Simulation summary

## tetragonal Ti3ReNi2 [P4/mmm, #123], under uniaxial strain of -3% in the [100] direction
HSE results
mean density of states in a window of roughly ±0.2 eV centred on EF: 0.719 states/eV per atom
applied uniaxial stress (σ > 0 for tension): -8.552 GPa

## RuNiCu2Al4 [Pmmm]
BEEF-vdW results
mean density of states in a window of roughly ±0.2 eV centred on EF: 0.363 states/eV per atom

## rhombohedral SnCu [R-3m, #166]
GGA-PBEsol results
mean density of states in a window of roughly ±0.2 eV centred on EF: 0.354 states/eV per atom
total energy with respect to the P63/mmc structure: 177.2 meV/atom

## monoclinic HfMnAu4 [C2/m, #12], sheared by +4.5% between the [010] and [100] axes
r2SCAN+rVV10 results
mean density of states in a window of roughly ±0.2 eV centred on EF: 0.317 states/eV per atom
electron spin polarization in an energy window around EF: 21.49 %
maximum site-projected spin moment: 4.321 μ_B
strain energy per atom: 8.426 meV/atom
shearing stress: 3.408 GPa

## tetragonal HfAu2 [I4/mmm, #139], at the lattice parameters of TiAu2
GGA-PBEsol results
mean density of states in a window of roughly ±0.2 eV centred on EF: 0.411 states/eV per atom
Fermi velocity averaged over the Fermi surface: 2.997 10⁵ m/s

## MgZnIn [P-62m]
r²SCAN results
mean density of states in a window of roughly ±0.2 eV centred on EF: 0.271 states/eV per atom

## tetragonal MgScSi2 [P4/mmm, #123]
LDA results
mean density of states in a window of roughly ±0.2 eV centred on EF: 0.493 states/eV per atom
Fermi velocity averaged over the Fermi surface: 6.033 10⁵ m/s

## Cu3Ti [Fm-3m]
GGA-PBEsol results
mean density of states in a window of roughly ±0.2 eV centred on EF: 0.755 states/eV per atom
Fermi velocity averaged over the Fermi surface: 3.279 10⁵ m/s
GH: 43.89 GPa
Hill Young's modulus EH: 120.5 GPa
elastic constant C11: 172.6 GPa
elastic constant C12: 150.6 GPa

## tetragonal Ta3W2 [I4/mmm, #139]
LDA+SOC results
mean density of states in a window of roughly ±0.2 eV centred on EF: 0.867 states/eV per atom

## orthorhombic ScAuCu [Cmcm, #63]
HSE results
mean density of states in a window of roughly ±0.2 eV centred on EF: 0.388 states/eV per atom

## A15 Nb3Rh
AM05 results
mean density of states in a window of roughly ±0.2 eV centred on EF: 0.770 states/eV per atom

## rhombohedral Mo2GaC [R3m, #160]
HISS results
mean density of states in a window of roughly ±0.2 eV centred on EF: 0.349 states/eV per atom
Fermi velocity averaged over the Fermi surface: 6.228 10⁵ m/s

## tetragonal LaTi2Si2N [I4/mmm, #139], at the lattice parameters of LaRu2Si2N
HSE results
mean density of states in a window of roughly ±0.2 eV centred on EF: 0.674 states/eV per atom

## cubic MnCo2Sn [Fm-3m, #225], under uniaxial strain of +1.5% in the [110] direction
r²SCAN results
mean density of states in a window of roughly ±0.2 eV centred on EF: 0.455 states/eV per atom
Fermi velocity averaged over the Fermi surface: 4.705 10⁵ m/s
electron spin polarization in an energy window around EF: 12.91 %
maximum site-projected spin moment: 3.478 μ_B
strain energy per atom: 2.185 meV/atom
applied uniaxial stress (σ > 0 for tension): 3.543 GPa
observed: unstrained MnCo2Sn (L2_1, Fm-3m): ordered moment 4 μB (for Mn)

## tetragonal MgLa2Y [P4mm, #99], (001)-plane biaxial strain: +0.8%
SOGGA results
mean density of states in a window of roughly ±0.2 eV centred on EF: 1.228 states/eV per atom
Fermi velocity averaged over the Fermi surface: 2.897 10⁵ m/s
strain energy per atom: 0.287 meV/atom
avg. in-plane stress (+ = tension): 0.218 GPa

## ZrPt2S2Te4 [P3m1], +1.5% biaxial strain in the (0001) plane
r2SCAN+rVV10 results
mean density of states in a window of roughly ±0.2 eV centred on EF: 0.424 states/eV per atom
strain energy per atom: 4.471 meV/atom
avg. in-plane stress (+ = tension): 1.989 GPa